Calculated properties

[r²SCAN] orthorhombic Ta-Co-Ni compound Ta2Co5Ni (space group #38): volume = 11.8 Å³ per atom